Simulation summary

PBEsol run on BaAu2VSe4 (I222), spins alternating (110) planes finished: mean atomic volume = 26 Å³/atom
TPSS run on Ti₂VAu (P4/mmm) (remark: doubtful: it includes the strain energy of another functional's geometry) finished: energy per atom referenced to the P42/mmc structure = 10.35 meV atom⁻¹
MACE-MPA-0 (machine-learned potential) run on Cd6SnSSe6 (R3m) finished: mean atomic volume = 24 Å³/atom
r2SCAN+rVV10 run on HfRuI₆ (P3̄1m) finished: mean atomic volume = 36 Å³/atom
EAM (force field) run on Cu₂Al₃ (P3̄m1), (101̄0) plane strained biaxially by -0.8% finished: mean atomic volume = 16 Å³/atom
QSGW run on AlBN₂ (P3m1) finished: calculated band gap = 6.5 eV
SCAN run on MgSc₂Ge₂ (P4/mbm) (remark: doubtful: it includes the strain energy of another functional's geometry) finished: ΔHf = -0.8 eV per atom
optB88-vdW run on Sc₂PdSb₃ (P4̄m2), (001) biaxial strain, ε∥ = +1.5%, ε⊥ = 0 finished: average DOS within approximately ±0.2 eV of the Fermi level = 0.666 states/eV per atom
r2SCAN run on Co₄CuIn₃ (P4/mmm) finished: bulk modulus = 126 GPa
r2SCAN run on Mo₃Si₄C₇ (R3m), pressure: 2.5 GPa (remark: doubtful: the average over energy may be far from the value at the Fermi level itself, and can even change the other way) finished: average DOS within approximately ±0.4 eV of the Fermi level = 0.339 states/eV per atom
Stillinger-Weber (force field) run on ordered ZnSe₀.₂Te₀.₈ (I4̄) finished: single-crystal elastic constant C44 = 28.17 GPa, polycrystalline Poisson's ratio ν (Hill average) = 0.324, polycrystalline longitudinal sound velocity = 4.110 km s⁻¹, polycrystalline shear wave velocity = 2.096 km s⁻¹, elastic-constant Debye temperature TD = 232.6 K
PBEsol run on V₂Ag₅ (I4/mmm), same cell size and shape as Ti₂Ag₅ finished: calculated band gap = 0.0 eV